First-principles data

Sb in place of one Ti atom 1.3 Å below the Si-terminated C49-TiSi2(021) surface, axes a < c < b, Sb relaxes off the site
functional: rev-vdW-DF2
remark: this method missed its lab check on pure metals; the real surface would probably be partly covered by its own adatoms
ΔE_sub (Sb from SbH3(g) − 3/2 H2(g), Ti to Ti(s)): 0.80 eV

one Nb atom replacing an N atom in the topmost plane of the TiN(100) surface, Nb moves off-site on relaxation
functional: rev-vdW-DF2
remark: this method missed its lab check on pure metals
energy to substitute Nb for N, with Nb from Nb(s) and N released as gaseous NH3 minus 3/2 H2: 5.35 eV
seg. energy (ref. like site at depth 4.3 Å, negative favors this site): -5.46 eV

Nb in place of one Si atom in the top plane of the Mo/Si-terminated tetragonal MoSi2(110) surface
functional: RPBE on rescaled rev-vdW-DF2 geometries
remark: the same calculation in rev-vdW-DF2 missed its lab check on pure metals
formation energy of substitutional Nb on the Si site (referenced to the elemental solids): 0.26 eV
seg. energy (ref. like site at depth 4.5 Å, negative favors this site): -1.99 eV

Pd in place of one Si atom 2.1 Å below the Sc-terminated ScSi(010) surface, axes c < a < b
functional: rev-vdW-DF2
remark: this method missed its lab check on pure metals
formation energy of substitutional Pd on the Si site (referenced to the elemental solids): 0.35 eV

Ni(100) (FM state) with I on one Ni site 5.2 Å deep
functional: BEEF-vdW on rescaled rev-vdW-DF2 geometries
remark: the same calculation in rev-vdW-DF2 missed its lab check on pure metals
energy to replace nickel with iodine, using ferromagnetic solid nickel and gas-phase HI minus ½ H2 as reservoirs: 2.23 eV

Mo in place of one Si atom in the top plane of the Si/Ti-terminated TiSi(210) surface, axes b < c < a
functional: r2SCAN+rVV10 on rescaled rev-vdW-DF2 geometries
remark: the same calculation in rev-vdW-DF2 missed its lab check on pure metals
formation energy of substitutional Mo on the Si site (referenced to the elemental solids): 3.08 eV
seg. energy (ref. like site at depth 5.0 Å, negative favors this site): 0.08 eV

one magnesium atom incorporated on the cobalt sublattice of CoSi2 at 3.8 Å below the Co/Si-terminated (110) face
functional: rev-vdW-DF2
remark: this method missed its lab check on pure metals
Mg_Co defect formation energy (μ_Mg from solid Mg, μ_Co from ferromagnetic bulk Co): 3.18 eV

one Ga atom replacing one Si atom 5.6 Å under the Si-terminated (021) face of ZrSi2, axes c < a < b
functional: r2SCAN+rVV10 on rescaled rev-vdW-DF2 geometries
remark: the same calculation in rev-vdW-DF2 missed its lab check on pure metals
ΔE_sub (Ga from GaH3(g) − 3/2 H2(g), Si to Si(s)): -1.35 eV

Nb substituting for one Ru atom at a depth of 2.1 Å in Ru(0001)
functional: r2SCAN+rVV10 on rescaled rev-vdW-DF2 geometries
remark: the same calculation in rev-vdW-DF2 missed its lab check on pure metals
formation energy of substitutional Nb on the Ru site (referenced to the elemental solids): -1.06 eV
seg. energy (ref. like site at depth 4.2 Å, negative favors this site): -0.53 eV

single Ir_Co substitutional defect in the first atomic layer of ferromagnetic Co(0001)
functional: r2SCAN+rVV10 on rescaled rev-vdW-DF2 geometries
remark: the same calculation in rev-vdW-DF2 missed its lab check on pure metals
Ir_Co defect formation energy (μ_Ir from solid Ir, μ_Co from ferromagnetic bulk Co): -0.17 eV
seg. energy (ref. like site at depth 4.0 Å, negative favors this site): -0.19 eV

Rh in place of one Pt atom 4.6 Å below the Pt(111) surface
functional: r2SCAN+rVV10 on rescaled rev-vdW-DF2 geometries
remark: the same calculation in rev-vdW-DF2 missed its lab check on pure metals
formation energy of substitutional Rh on the Pt site (referenced to the elemental solids): -0.07 eV

one Nb atom replacing one Si atom 4.1 Å under the Si-terminated (10-12) face of NbSi2
functional: RPBE on rescaled rev-vdW-DF2 geometries
remark: the same calculation in rev-vdW-DF2 missed its lab check on pure metals
formation energy of substitutional Nb on the Si site (referenced to the elemental solids): 1.82 eV

single Sc-for-Al substitution in the terminating Al plane of NiAl(100)
functional: BEEF-vdW on rescaled rev-vdW-DF2 geometries
remark: the same calculation in rev-vdW-DF2 missed its lab check on pure metals; the clean slab may be magnetic
formation energy of substitutional Sc on the Al site (referenced to the elemental solids): -0.79 eV

Ga in place of one Si atom 5.0 Å below the Ni/Si-terminated NiSi(010) surface, axes b < a < c
functional: r2SCAN+rVV10 on rescaled rev-vdW-DF2 geometries
remark: the same calculation in rev-vdW-DF2 missed its lab check on pure metals
ΔE_sub (Ga from GaH3(g) − 3/2 H2(g), Si to Si(s)): -1.28 eV